Simulation summary

* tetragonal Mg4Pd15Sn (P4/mmm): r²SCAN average net Bader charge per Mg atom 1.62 e, average net Bader charge per Pd atom -0.49 e, average net Bader charge per Sn atom 0.90 e
* trigonal AgIrSbO6 (P-31c): r²SCAN shortest Ir–O distance 1.94 Å, shortest Sb–O distance 2.01 Å, shortest Ag–O distance 2.35 Å
* GdGa2 (P6/mmm): r²SCAN interband ε_2 at 3 eV 15, interband ε_2 at 5 eV 11
* cubic TaCoNiGa (F-43m): r²SCAN color coordinate L* 72, colour parameter a* 2, color parameter b* -3, chroma (C*_ab) 4
* orthorhombic SrCa2Rh (Cmcm): r²SCAN EFG tensor eigenvalue V_zz for Sr 4.00 ×10²¹ V/m², Sr-site field-gradient asymmetry parameter 0.11, magnitude of the Sr quadrupole coupling constant 29.5 MHz, highest pure quadrupole resonance frequency of strontium 4.91 MHz, EFG tensor eigenvalue V_zz for Ca 1.75 ×10²¹ V/m², Ca-site field-gradient asymmetry parameter 0.24
* MgSnTeO6 (P-31c): r²SCAN 5p orbital population per Te atom (occupied states) 1.2, barycentre of the filled part of the Te 5p band referenced to the valence band edge E_v -5.37 eV, 2p orbital population per O atom (occupied states) 5.1, barycentre of the filled part of the O 2p band referenced to the valence band edge E_v -2.38 eV
* tetragonal Pt6CuAl (P4/mmm): r²SCAN atomic volume 14.6 Å³/atom
* rhombohedral FrK2Ag3Sb2 (R-3m): r2SCAN + SOC SOC-induced valence-band spin splitting 0.00 meV, VB spin-splitting coefficient α 0.00 eV Å, spin-orbit-induced spin splitting in the conduction band 0.00 meV, coefficient α of the linear-in-k spin splitting in the conduction band 0.00 eV Å
* orthorhombic LaMgIrZn2 (Imm2): r²SCAN product of resistivity and electron mean free path along the least favourable axis 18.2 ×10⁻¹⁶ Ω m²
* CaV(CO3)2 (R-3): r2SCAN+U shifted to the HSE06 gap RI at 589 nm (polarization ⊥ c) 1.82, index of refraction for c-polarized light (589 nm) 1.60
* cubic ordered MgSe0.75S0.25 (Pm-3m): r²SCAN elastic stiffness constant C11 130 GPa, elastic stiffness constant C12 38.5 GPa, elastic stiffness constant C44 50.9 GPa
* orthorhombic CsMgAlH6 (Imma): r2SCAN shifted to the HSE06 gap refractive index at 589 nm for light polarized along a 1.92, refractive index for 589 nm light polarised parallel to the b-axis 1.90, index of refraction for c-polarized light (589 nm) 1.91
* Cs3Np2Cl9 (R-3c): r2SCAN+U magnitude of the Np spin magnetic moment with spin-orbit coupling 3.51 μ_B
* CaSc4Ni5 (P4/mmm): r²SCAN EFG tensor eigenvalue V_zz for Ca -3.18 ×10²¹ V/m², Ca-site field-gradient asymmetry parameter 0.00, magnitude of the Ca quadrupole coupling constant 3.14 MHz, highest pure quadrupole resonance frequency of calcium 0.673 MHz
* tetragonal YNi2Zn2 (I4/mmm): r²SCAN modulus of rigidity 31.5 GPa, modulus of elasticity in tension 86.4 GPa, Poisson coefficient 0.37, crystallographic density D_x 7.10 g/cc, B 112 GPa, universal anisotropy factor A_U 0.62
* BaW2O6 (C2/m): GW (G₀W₀@r2SCAN) computed direct band gap 1.78 eV, abs(E_VBM↑ − E_VBM↓) 3.42 eV, separation of the spin-resolved conduction band edges E_c↑ and E_c↓ 0.22 eV, VBM quasiparticle weight Z 0.71, quasiparticle weight at the conduction band minimum 0.73
* PrNiP (P63/mmc): r²SCAN avg. Bader vol. (Pr) 19.5 Å^3, avg. Bader vol. (Ni) 15.4 Å^3, avg. Bader vol. (P) 21.1 Å^3
* monoclinic Ag2As2O7 (C2/c): r²SCAN modulus of rigidity 19.3 GPa, modulus of elasticity in tension 51.4 GPa, Poisson coefficient 0.33, crystallographic density D_x 4.98 g/cc, B 38.6 GPa, universal anisotropy factor A_U 6.1
* orthorhombic Sc5Pt4Si6 (Immm): r²SCAN color coordinate L* 75, colour parameter a* 0.00, color parameter b* 0.00, chroma (C*_ab) 0.00
* Sr2Pt6SiP (R-3m): r²SCAN shortest Pt–P distance 2.35 Å, shortest Pt–Si distance 2.41 Å, shortest Sr–Pt distance 3.23 Å
* cubic Ba2MgNpO6 (Fm-3m): r2SCAN shifted to the HSE06 gap refractive index n (λ → ∞) 2.01, electronic dielectric constant 4.03, refractive index at 589 nm 2.05, Abbe number 33, optical absorption edge at 1 μm⁻¹ (direct transitions only) 4.75 eV, computed absorption threshold measured from the band-gap energy 0.64 eV
* tetragonal Mg14ZnNiO16 (P4/mmm): HSE largest absolute integrated magnetization in any Ni atomic sphere 1.69 μ_B
* Sc3Hf2Al3 (Immm): r²SCAN DOS at the Fermi level (SOC included) 0.55 per eV per atom, cohesive energy including spin-orbit coupling 4.68 eV per atom
* rhombohedral SrLaSn6 (R-3m): r²SCAN 5p orbital population per Sn atom (occupied states) 2.6, DOS-weighted average of E − E_F over occupied Sn 5p states -2.76 eV